Simulation summary

| Crystal | System | Functional | Remark | O-Hf bond length (min) [Å] | d<sub>max</sub>(O–Hf) [Å] |
|---|---|---|---|---|---|
| surface-fluorinated monoclinic HfO<sub>2</sub>(001) bearing 7.6 bridging fluorine atoms per square nanometer | surface O atom (bonded to 3 Hf; 1.7 Å below the surface's top heavy atom; one of 4 alike) | r²SCAN+rVV10 | one of several forms of this termination; the surface is metastable, as it has a lower form | 2.03 | 2.20 |